First-principles data

Crystal & Space group & Case & Functional & Remark & Result & experiment \\
\hline
Al2C3Zr5 & #166 & -4.5% biaxial strain in (0001), no Poisson relaxation & SevenNet-l3i5 (machine-learned potential) & - & energy difference ΔE with respect to the unstrained lattice 80.11 meV per atom; average in-plane stress (tensile positive) -19.15 GPa & - \\
BaO9Sr2Ti3 & #164 & +2.25% biaxial strain in (0001), no Poisson relaxation & HSE06 & - & calculated minimum direct band gap 3.283 eV & - \\
Li7NbO6 & #146 & - & PBE & - & CBM effective mass 2.60 mₑ & - \\
S2Se2VW & #156 & +3% (0001) biaxial strain & PBE+D3(BJ) & - & a 3.311 angstrom; c 12.05 angstrom; mass density 6.629 g/cc; average nearest-neighbor distance 2.441 angstrom; shortest Se–X distance (X in the first shell) 2.511 angstrom; maximum distance from Se to its first-shell neighbors 2.551 angstrom & - \\
CaMn4O8 & R-3m & -0.5% biaxial strain in the (0001) plane & PW91 & - & electronic density of states near the Fermi level (within about 0.4 eV) 0.389 states/eV per atom; spin polarization near EF -99.73 %; highest spin moment of any atom 2.362 Bohr magnetons & - \\
wurtzite AlN & P63mc & +1% uniaxial strain along [0001] & PBE+D2 & - & calculated minimum direct band gap 4.125 eV & unstrained AlN (wurtzite, P63mc): band gap 6.2 eV (300 K, direct) \\
B4N3Sb & Amm2 & - & r²SCAN & doubtful: it includes the strain energy of another functional's geometry & ΔHf -0.07 eV/atom & - \\
Co3Ni2Si10 & #71 & - & PET-OMat-S (machine-learned potential) & without LO-TO splitting & highest optical phonon frequency at Γ 384 cm⁻¹ & - \\
C8Fe6NbV6 & #175 & - & PBE & - & net spin moment 0.04 μ_B/atom & - \\
BiSbTe3 & - & 2D sheet, +0.75% in-plane biaxial strain & WC & - & CBM effective mass 0.09 mₑ & - \\
Ag4CaO4Sr & #5 & - & PBE & - & calculated band gap Eg 1.41 eV & - \\
AlGa2P3 & #156 & - & GW (G0W0@PBEsol) & - & calculated minimum direct band gap 2.738 eV & - \\